Computed values

compound  space group  case  method  remark  result
S adatom on a freestanding 2H-WS2 monolayer  -  -  rev-vdW-DF2  -  most stable charge with Fermi level in mid gap 0.00 e
bare W(110) versus AlN(0001), with NH2 on three in four of the top Al atoms and NH3 on the rest  -  initial uptake of tetrakis(dimethylamido)hafnium after the inhibitor acetic acid (100 Pa; a full layer wherever it stays), precursor at 10 Pa  transition-state theory on optB88-vdW//r2SCAN+rVV10 (no better than guessing on published processes)  r2SCAN+rVV10 missed its lab check on sticking probabilities; first steps on ideal surfaces, not a film's selectivity; this approach missed its lab check on selectivity; uptake on W(110) is rough  log10 of the uptake rate on W(110) over that on AlN (150 °C) -27.4; log10 of the uptake rate on W(110) over that on AlN (250 °C) -22.6; log10 of the uptake rate on W(110) over that on AlN (350 °C) -19.4
elementary step Zn(C2H5)* → Zn* + C2H5* on the (111) surface of iridium  -  -  optB88-vdW//rev-vdW-DF2  the same calculation in rev-vdW-DF2 missed its lab check; no saddle, as the path falls straight to the products  energy of the proposed path's top above the adsorbed reactant 0.21 eV
aqueous-phase ligand substitution [Cu(H2O)6]²⁺ + C3H5O3⁻ → [Cu(C3H5O3)(H2O)4]⁺ + 2 H2O  -  ligand, in any protonation state: L-lactate  r2SCAN-D4/SMD//B3LYP-D4 with 12 explicit outer waters  the same calculation in ωB97M-V/SMD missed its lab check; the method's mean absolute error on like measurements is 1.9 log units  log10 of the binding constant at 25 °C 4.9
one N atom replacing one O atom in amorphous In-Ga-Zn oxide (In:Ga:Zn atomic ratio 2:1:2)  -  4-fold O site, pre-defect distances 2.03/2.08 Å to Zn and 2.11/2.25 Å to In  HSE06  a learned potential made the glass; not checked against measurements, and a related check on crystals missed; one site in one model  reaction energy of filling the O vacancy (negative if favourable) (from ½N2, charge 0 when empty and -1 when filled, Fermi level at the conduction band minimum) 0.77 eV; reaction energy of filling the O vacancy (negative if favourable) (from ½N2, charge +2 when empty and -1 when filled, Fermi level at the conduction band minimum) 1.43 eV
an isolated pair of neutral Sc and As atoms  -  lowest electronic state found, spin-unrestricted  scalar-relativistic r2SCAN  -  net number of unpaired spins (0.6 Å apart) 2; net number of unpaired spins (0.7 Å apart) 2; net number of unpaired spins (0.8 Å apart) 2; net number of unpaired spins (0.9 Å apart) 2; net number of unpaired spins (1 Å apart) 2; net number of unpaired spins (1.1 Å apart) 2
amorphous oxide with a metal composition of In:Ga:Zn = 1:2:1  -  In atom (bonded to 5 O; 3.01 Å from the defect) at an O vacancy holding two H (charge 0; as two H on metals; the missing O was bonded to 1 Ga and 3 Zn; nearest metals Zn at 1.7 Å, Zn at 1.9 Å, Zn at 1.9 Å, Ga at 2.4 Å and In at 3.5 Å)  HSE06 on r2SCAN geometries  such values missed their lab check, which had only other elements; a learned potential made the glass; includes a lasting rearrangement of the glass  quadrupole coupling C_Q of ¹¹⁵In -305 MHz
hexagonal Ru  P63/mmc  I2 stacking fault on (0001), ε⊥ = −3% (tension positive), energies as enthalpies at the resulting constant normal stress  r2SCAN  not checked against measurements  fault energy 835 mJ/m²
monoclinic tungsten oxide WO3  P21/c  Ge-for-W substitution (Ge_W)  r2SCAN  -  Bader charge of the Ge atom (defect charge +3) 2.58 e; Bader charge of the Ge atom (defect charge +2) 2.60 e; Bader charge of the Ge atom (defect charge -2) 2.64 e
Sc substituting for Al at the Σ11 (113)[1-10] symmetric tilt grain boundary in L12 Al3Sc  -  1.81 solute atoms per nm²  LAK + Landauer transport  the same calculation in r2SCAN missed its lab check on pure metals' clean boundaries; may not be converged  specific resistance added to the clean boundary's -0.11 fΩ m²; specific resistance 1.66 fΩ m²; mean electron reflection probability 48.7 %; Landauer conductance per area 0.2928 ×10¹⁵ S/m²
ionizing collision of an electron with a free CuHCl molecule producing CuCl + H⁺ + 2e  -  -  B2GP-PLYP-D3(BJ)//ωB97X-D3(BJ)  not checked against measurements  thermochemical threshold energy at 0 K 14.41 eV
amorphous oxide with a metal composition of In:Ga:Zn = 2:1:1  -  O atom (neighbours In at 2.01 Å (which has 5 O), In at 2.12 Å (4 O), In at 2.15 Å (6 O); 3.02 Å from the defect) at an O vacancy (charge 0; the missing O was bonded to 3 In and 1 Ga; nearest metals In at 1.8 Å, Ga at 1.9 Å, In at 2.6 Å, In at 3.4 Å and In at 3.6 Å)  HSE06 on r2SCAN geometries  such values missed their lab check; a learned potential made the glass  quadrupole coupling C_Q of ¹⁷O 4.79 MHz; field-gradient asymmetry η 0.38
InGaZnO4  P2/m  N on O's site next to Sn on In's site, with its cations ordered, in its lowest form at each charge  r2SCAN  not checked against measurements  lowest principal value of the elastic dipole (positive if it expands the crystal) (charge 0) -1.4 eV; middle principal value of the elastic dipole (positive if it expands the crystal) (charge 0) -1.3 eV; highest principal value of the elastic dipole (positive if it expands the crystal) (charge 0) 1.2 eV
monoclinic HfO2  -  P-for-Hf substitution (P_Hf), spin state with total moment 1 μB for defect charge 0 and 0 μB for defect charge -1  HSE06  one charge is never the lowest (negative U); the host also self-traps holes; such barriers missed their lab check, and real ones can be far lower  classical capture barrier from the configuration-coordinate curves (hole capture at charge -1) 0.57 eV; Marcus capture barrier (hole capture at charge -1) 0.35 eV
reaction Mo(C6H6)(CO)3* + O* → Mo(C6H6)(CO)2* + CO2* on the Mo(110) surface  -  -  optB88-vdW//rev-vdW-DF2  this method puts whole depositions too far uphill  reaction energy (each species adsorbed separately) 1.26 eV
cubic Li  Fm-3m  -  LAK  not checked against measurements  ballistic conductance per area (across the (001) plane) 0.746 ×10¹⁵ S/m²; ballistic conductance per area (across the (110) plane) 0.796 ×10¹⁵ S/m²; ballistic conductance per area (across the (111) plane) 0.782 ×10¹⁵ S/m²; ballistic conductance per area (mean over all planes) 0.778 ×10¹⁵ S/m²